Calculated properties

| Formula | Symmetry | Case | Method | Result |
|---|---|---|---|---|
| Mg2HfGa | P4/mmm, no. 123 | - | MS2 | density of states within about 0.2 eV of the Fermi level 0.417 states/eV per atom; mean Fermi velocity 5.331 10⁵ m/s |
| BaMnAlIn2 | P4/mmm | - | r2SCAN meta-GGA | density of states within about 0.2 eV of the Fermi level 0.385 states/eV per atom |
| Pd7Al3 | C2/m, no. 12 | -2.4% biaxial strain in the (010) plane | r2SCAN meta-GGA | density of states within about 0.2 eV of the Fermi level 0.291 states/eV per atom; energy relative to the unstrained cell 12.03 meV/atom; mean in-plane stress, positive in tension -5.787 GPa |
| TaMnPd6 | P4/mmm, no. 123 | - | DFT (PBEsol) | density of states within about 0.2 eV of the Fermi level 0.324 states/eV per atom; spin polarisation near the Fermi level 28.81 %; shear modulus (Hill average) 92.58 GPa; Young's modulus (Hill average) 241.1 GPa; elastic constant C11 288.1 GPa; elastic constant C12 168.2 GPa |
| Sr2PdAg | P4/mmm, no. 123 | - | AM05 | density of states within about 0.2 eV of the Fermi level 0.492 states/eV per atom; mean Fermi velocity 5.749 10⁵ m/s |
| PtPd4Cu3 | Pmmm, no. 47 | - | DFT (PBEsol) | density of states within about 0.2 eV of the Fermi level 0.886 states/eV per atom; shear modulus (Hill average) 63.13 GPa; Young's modulus (Hill average) 171.4 GPa; Poisson's ratio (Hill average) 0.357; longitudinal speed of sound in a polycrystal 4.777 km/s; transverse speed of sound in a polycrystal 2.251 km/s |
| Ba2IrPtSe6 | Fm-3m, no. 225 | at 6 GPa | r2SCAN meta-GGA | density of states within about 0.2 eV of the Fermi level 1.012 states/eV per atom |
| TiGa2 | Cmmm, no. 65 | -2.4% uniaxial strain along [010] | WC | density of states within about 0.2 eV of the Fermi level 0.384 states/eV per atom |
| WAg3 | Pm-3m, no. 221 | - | r2SCAN+rVV10 | density of states within about 0.2 eV of the Fermi level 2.082 states/eV per atom; mean Fermi velocity 1.826 10⁵ m/s |
| MgZr4N5 | I4/m, no. 87 | - | DFT-LDA | density of states within about 0.2 eV of the Fermi level 0.222 states/eV per atom |
| SrPd2Sn2 | P4/nmm | - | MS2 | density of states within about 0.2 eV of the Fermi level 0.480 states/eV per atom |
| Mn2Ga2Si | P-3m1 | -1% biaxial strain in the (0001) plane | MGGAC | density of states within about 0.2 eV of the Fermi level 0.435 states/eV per atom; spin polarisation near the Fermi level -31.48 %; largest spin moment on one atom 2.484 μB |